Calculated properties

## elpasolite Cs2LiLaCl6, +1.5% shear strain between [001] and [110]
r²SCAN results
remark: doubtful
hole eff. mass (directional harmonic avg.): 1.875 m_0

## MgO2 in R-3m, +3.6% shear strain between [1-100] and [0001]
GGA-PBE results
average nearest-neighbour interatomic distance: 1.689 Å
shortest O nearest-neighbour distance: 1.487 Å
maximum first-shell O–neighbour separation r_max: 1.487 Å

## FeCoPdNi in Pmmm
PET-OMat-S (machine-learned potential) results
remark: without LO-TO splitting
highest Γ-point phonon frequency: 255 cm⁻¹

## GaAlAsBi in I2_12_12_1, #24, +1% biaxial strain in the (001) plane
DFT-LDA results
total energy per atom referenced to zero strain: 1.393 meV atom⁻¹
half-trace of the in-plane stress tensor (compression negative): 0.842 GPa

## CoAgCuAl in I-4m2, #119
GGA-PBEsol results
cell volume per atom: 13.0 Å³ per atom

## Al2AsSb in P4/mmm, #123, at 1 GPa
TPSS results
cell volume per atom: 20.9 Å³ per atom

## CePd2Si2 in I4/mmm, #139, -2.4% biaxial strain in the (001) plane
GGA-PBEsol results
out-of-plane strain normal to (001): 2.552 %

## Na3NbO8 in I-42m, #121
GGA-PBEsol results
theoretical band gap: 2.77 eV